{"compound": "freestanding ZnO thin film with (10-10) orientation and 6 cation layers derived from the wurtzite structure (P63mc)", "system": "2×1 lateral supercell (A = 34 Å²), top and bottom surfaces each carrying 3 HF", "method": "r2SCAN+rVV10", "remark": "not checked against measurements", "deviation of the cation interplanar spacing d_1,2 from its bulk value (planes indexed from the surface, averaged over the two film surfaces) [%]": 2.1, "deviation of the cation interplanar spacing d_2,3 from its bulk value (planes indexed from the surface, averaged over the two film surfaces) [%]": 0.2, "deviation of the cation interplanar spacing d_3,4 from its bulk value (planes indexed from the surface, averaged over the two film surfaces) [%]": 0.1}
{"compound": "unsupported (112) nanosheet comprising 8 cationic layers of t-HfO2 (P42/nmc)", "system": "indexed with a = 3.6 Å, b = 3.6 Å, c = 5.2 Å, 1 × (3 O → 2 N) per face per 36 Å² cell", "method": "r2SCAN+rVV10", "remark": "not checked against measurements; the film left that phase as it relaxed, and what it became depends on the search", "relative change in interlayer spacing from the bulk value for cation layers 1 and 2 (layer 1 at the face with the higher vacuum level) [%]": -18.0, "relative change in interlayer spacing from the bulk value for cation layers 2 and 3 (layer 1 at the face with the higher vacuum level) [%]": 6.8, "relative change in interlayer spacing from the bulk value for cation layers 3 and 4 (layer 1 at the face with the higher vacuum level) [%]": 7.7, "relative change in interlayer spacing from the bulk value for cation layers 4 and 5 (layer 1 at the face with the higher vacuum level) [%]": 6.8, "relative change in interlayer spacing from the bulk value for cation layers 5 and 6 (layer 1 at the face with the higher vacuum level) [%]": 7.6, "relative change in interlayer spacing from the bulk value for cation layers 6 and 7 (layer 1 at the face with the higher vacuum level) [%]": 7.0}
{"compound": "polar o-phase (Pca21) Hf0.5Zr0.5O2 (011) film with 8 layers of metal ions and vacuum on both sides", "system": "polarization along c, Hf and Zr on alternating planes, (1×2) surface cell of 75 Å² with 3 OH⁻ bound to the positive side and 3 H⁺ to the negative side", "method": "r2SCAN+rVV10", "remark": "not checked against measurements; it may have no barrier to the lower form; only metastable", "percentage change from bulk in the separation of cation layers 1 and 2 (labelled from the positively polarised face) [%]": -18.3, "percentage change from bulk in the separation of cation layers 2 and 3 (labelled from the positively polarised face) [%]": 5.3, "percentage change from bulk in the separation of cation layers 3 and 4 (labelled from the positively polarised face) [%]": -3.8, "percentage change from bulk in the separation of cation layers 4 and 5 (labelled from the positively polarised face) [%]": -1.1, "percentage change from bulk in the separation of cation layers 5 and 6 (labelled from the positively polarised face) [%]": 0.1, "percentage change from bulk in the separation of cation layers 6 and 7 (labelled from the positively polarised face) [%]": 0.4}
{"compound": "polar o-phase (Pca21) ZrO2 (001) film with 5 layers of metal ions and vacuum on both sides", "system": "uncapped clean surfaces, c-axis polar, sides named for the polarization inherited from the bulk on cutting", "method": "r2SCAN+rVV10", "remark": "this method missed its lab check; the film left that phase as it relaxed, and what it became depends on the search", "percentage change from bulk in the separation of cation layers 1 and 2 (labelled from the positively polarised face) [%]": 4.9, "percentage change from bulk in the separation of cation layers 2 and 3 (labelled from the positively polarised face) [%]": 4.7, "percentage change from bulk in the separation of cation layers 3 and 4 (labelled from the positively polarised face) [%]": 4.7, "percentage change from bulk in the separation of cation layers 4 and 5 (labelled from the positively polarised face) [%]": 0.9}
{"compound": "4-cation-layer unsupported (001) slab of anatase TiO2 (space group I41/amd)", "system": "pristine surface", "method": "r2SCAN+rVV10", "remark": "this method missed its lab check", "deviation of the cation interplanar spacing d_1,2 from its bulk value (planes indexed from the surface, averaged over the two film surfaces) [%]": -2.8, "deviation of the cation interplanar spacing d_2,3 from its bulk value (planes indexed from the surface, averaged over the two film surfaces) [%]": 1.0}
{"compound": "free-standing GeO2 in the rutile structure (P42/mnm, (101) slab, thickness = 6 cation layers)", "system": "2×1 lateral supercell (A = 46 Å²), top and bottom surfaces each carrying 2 HCl", "method": "r2SCAN+rVV10", "remark": "not checked against measurements", "deviation of the cation interplanar spacing d_1,2 from its bulk value (planes indexed from the surface, averaged over the two film surfaces) [%]": -0.9, "deviation of the cation interplanar spacing d_2,3 from its bulk value (planes indexed from the surface, averaged over the two film surfaces) [%]": 0.4, "deviation of the cation interplanar spacing d_3,4 from its bulk value (planes indexed from the surface, averaged over the two film surfaces) [%]": -0.1}
{"compound": "unsupported (-201) thin film of β-phase (C2/m) Ga2O3 with a thickness of 8 cation layers", "system": "clean slab, indexed to a 12.2 × 3.0 × 5.8 Å bulk cell", "method": "r2SCAN+rVV10", "remark": "this method missed its lab check", "deviation of the cation interplanar spacing d_1,2 from its bulk value (planes indexed from the surface, averaged over the two film surfaces) [%]": -26.6, "deviation of the cation interplanar spacing d_2,3 from its bulk value (planes indexed from the surface, averaged over the two film surfaces) [%]": 5.9, "deviation of the cation interplanar spacing d_3,4 from its bulk value (planes indexed from the surface, averaged over the two film surfaces) [%]": 0.2, "deviation of the cation interplanar spacing d_4,5 from its bulk value (planes indexed from the surface, averaged over the two film surfaces) [%]": -0.7}